First-principles data

crystal & system & theory & remark & energy barrier [eV] & maximum energy climb along the path through desorption, from any state to a later one [eV] \\
\hline
Si(111) with one H on each top Si atom & etch step (*Si)SiHF2 → *SiF + SiHF(g) (SiHF leaving), 1.15 nm² surface cell & RPBE//r2SCAN+rVV10 & r2SCAN+rVV10 missed its lab check on barriers; the products lie above the transition state; the saddle covers only part of the step; the saddle may be that of another motion & 2.31 & 2.31 \\